First-principles data

According to diffusion Monte Carlo on cohesion (with LDA's fixed nodes, against r2SCAN+rVV10), ordered MgTe₀.₇₅S₀.₂₅ (Pmm2) has a correction by diffusion Monte Carlo to the cohesive energy of -0.12 eV per atom. According to r²SCAN, Ta₆WBi (Pm3̄) has a density of 16.63 g/cm³, a cohesive energy of 7.16 eV/atom and a states at Fermi level of 0.667 per eV per atom. At the r²SCAN level, TaMn₂B₄ (Immm) shows a magnetic moment of 0.67 μB/atom. According to r²SCAN, In2WN2 (P-6) has a theoretical band gap of 0.00 eV.